With GFN1-xTB (tight binding), we obtain for ordered InP0.75Sb0.25 (space group P-43m, cubic) a bulk modulus B of 62 GPa.